| Formula | Space group | Functional | Result |
|---|---|---|---|
| TlMnAlF6 | P312 | r2SCAN+U | electron effective mass in the ab plane 0.92 m_0; me* along c 1.2 m_0 |
| FrCuO | Cmcm | r2SCAN+rVV10 | me* along c 0.32 m_0; electron effective mass along the b axis 0.64 m_0; electron effective mass along [100] 3.6 m_0 |
| I4MgSr | P2/m | r2SCAN+rVV10 | electron effective mass along the b axis 0.29 m_0; me* along c 0.38 m_0; electron effective mass along [100] 0.68 m_0 |
| Rb3Ge2Cl7 | I4/mmm | r2SCAN+rVV10 | electron effective mass in the ab plane 0.20 m_0; me* along c 13 m_0 |
| BaSe12Sr3Zr4 | Pm | r2SCAN+rVV10 | electron effective mass along the b axis 0.33 m_0; me* at 6° from a 0.94 m_0; conduction-band effective mass at 6° from the normal to the (001) plane 1.6 m_0 |
| clinoenstatite (MgO3Si) | P21/c | DFT (r2SCAN) | me* along c 0.41 m_0; electron effective mass along the b axis 0.45 m_0; electron effective mass perpendicular to the bc plane 0.48 m_0 |
| CdCoH6K | P312 | DFT (r2SCAN) | electron effective mass in the ab plane 1.5 m_0; me* along c 1.0 m_0 |
| FeMnO7Sr3 | I4mm | r2SCAN+U | electron effective mass in the ab plane 0.81 m_0; me* along c 3.1 m_0 |
| GeHfSe3 | Pnma | r2SCAN+rVV10 | electron effective mass along the b axis 0.19 m_0; electron effective mass along [100] 6.6 m_0; me* along c 6.7 m_0 |
| Np2N2Se | P-3m1 | DFT (r2SCAN) | electron effective mass in the ab plane 2.0 m_0; me* along c 38 m_0 |
| MgO7P2V | C2 | r2SCAN+U | me* at 5° from [10−1] 0.47 m_0; electron effective mass along the b axis 0.64 m_0; conduction-band effective mass at 25° from the normal to the (001) plane 0.73 m_0 |
| tetragonal perovskite Bi2O6VZn | - | r2SCAN+U | electron effective mass in the ab plane 0.39 m_0; me* along c 0.47 m_0 |
| Na2Ba6Mn2Ru2O17 | P63/mmc | r2SCAN+U | electron effective mass in the ab plane 4.2 m_0 |
| GeSr4Te5 | I4 | r2SCAN+rVV10 | electron effective mass in the ab plane 0.49 m_0; me* along c 0.35 m_0 |
| AsCa2NSr | P4/mmm | DFT (r2SCAN) | electron effective mass in the ab plane 0.71 m_0; me* along c 0.11 m_0 |
| La3InO6 | Cmc21 | DFT (r2SCAN) | me* along c 0.55 m_0; electron effective mass along the b axis 0.61 m_0; electron effective mass along [100] 0.63 m_0 |